Formula & System & Method & Remark & d$_{min}$(S-Ni) [Å] & d$_{min}$(S-Al) [Å] & Increase in normal expansion over the pure, solute-free grain boundary [Å] \\
\hline
S substituting for Ni at the Σ7 (321)[-111] symmetric tilt grain boundary in CsCl-type NiAl & 3.26 solute atoms per nm² & DFT (r2SCAN) & the solute changed the boundary's structure & 2.24 & 2.41 & 0.32 \\